{"compound": "GeSnBr2I2", "space_group": "R3m", "system": "-2.4% uniaxial strain along [1-100]", "method": "rev-vdW-DF2", "cell parameter a [Å]": 4.186, "cell parameter along the c axis [Å]": 40.20, "density [g/cm3]": 4.866, "⟨d_NN⟩ [Å]": 2.977, "shortest I–neighbor distance in the first coordination shell [Å]": 3.013, "distance from I to its farthest first-shell neighbor [Å]": 3.164}